Cd3HgS3Te (space group R3m) was studied in vdW-DF, where its directionally averaged hole effective mass (harmonic mean) equals 0.133 m_e, its G_VRH equals 11.07 GPa, its Hill-averaged Young's modulus equals 30.87 GPa, its stiffness matrix element C11 equals 65.16 GPa and its stiffness matrix element C12 equals 43.10 GPa.
K₅H₄F (space group Immm, No. 71) was studied in DFT-LDA, where its directionally averaged hole effective mass (harmonic mean) equals 1.514 m_e.
Within DFT (PBEsol), MgBe2ZnSeS3 (space group Cm) is found to have a directionally averaged hole effective mass (harmonic mean) of 0.468 m_e, a G_VRH of 35.60 GPa, a Hill-averaged Young's modulus of 92.38 GPa, a frequency of the highest optical mode at Γ in the computed cell of 546.8 1/cm, a mixing energy relative to MgBe₂ZnSe₄ and MgBe₂ZnS₄ in the P4̄2m structure of 7.737 meV/atom and a Hill-averaged Poisson ratio of 0.297.
Within LMBJ, CaOF (space group C2/m, No. 12) (remark: doubtful) is found to have a directionally averaged hole effective mass (harmonic mean) of 4.726 m_e.